Computed values

With r2SCAN meta-GGA, we obtain for CaPb2S3 in P-3m1 a formation enthalpy of -1.2 eV atom⁻¹.
With r2SCAN+rVV10, we obtain for Lu2ZrSb2 in P4/nmm a formation enthalpy of -1.0 eV atom⁻¹.
Calculations on orthorhombic strontium lead nitride (Sr2PbN) in Cmcm with rev-vdW-DF2 yield a formation enthalpy of -0.7 eV atom⁻¹.
Calculations on LiNi in P-6m2 with r2SCAN meta-GGA yield an intrinsic (phonon-limited) resistivity along the easy transport direction at 300 K of 4.18 uOhm cm, an electrical resistivity anisotropy ratio (max/min) of 5.18, a phonon-limited resistivity at 77 K from the Ziman formula (r2SCAN) of 0.68 uOhm cm, a phonon-limited (1/ρ)(dρ/dT) at T = 300 K from r2SCAN of 0.38 % per K, a Drude relaxation time at 300 K (r2SCAN) of 28.3 fs and a Drude plasma frequency calculated with r2SCAN of 5.50 eV.
With r2SCAN meta-GGA, we obtain for tetragonal Li4Pd2SiAs in P-4m2 a smallest principal plasma frequency ħω_p of 5.16 eV, a solar absorptivity of a planar surface of 30 %, a plasmonic FOM (−Re ε/Im ε) at 633 nm of 3.01, an optical reflectivity at a wavelength of 633 nm of 82 % and a visible light transmission (VLT) at 10 nm film thickness of 74 %.
Calculations on ErScO3 in P63cm with r2SCAN meta-GGA (remark: 4f levels left out) yield a calculated band gap Eg of 3.6 eV.
Calculations on SnGeTeI2 in P3m1 with r2SCAN+rVV10 yield a formation enthalpy of -0.3 eV atom⁻¹.
Calculations on ThBe2H2 in P6/mmm with r2SCAN meta-GGA yield a V/N of 11 Å3/atom.
Calculations on trigonal manganese copper phosphide (MnCu2P2) in P-3m1 with r2SCAN meta-GGA yield a largest atomic magnetic moment of 3.76 μ_B, a spontaneous magnetization of 0.55 T, an absolute value of the spin polarization at EF of 47 % and a lowest energy among non-FM spin configurations, referenced to FM of 82 meV per magnetic atom.
Calculations on monoclinic lithium barium indium arsenide (LiBaInAs2) in P2/m with HSE06 hybrid DFT yield a V/N of 27 Å3/atom.
With r2SCAN+rVV10, we obtain for tetragonal lithium beryllium fluoride (LiBeF3) in P-421c a magnetization M of 0.0 Bohr magnetons per atom.
Calculations on monoclinic lithium copper sulfide (LiCuS4) in P21/c with r2SCAN meta-GGA yield a magnetization M of 0.0 Bohr magnetons per atom.